DFT results

According to dielectric-dependent PBE0, a GaAs channel with an amorphous Al0.6Y0.4O1.5 dielectric (remark: a learned potential made the glass; this method failed its lab check) has a computed band gap of the dielectric of 6.635 eV.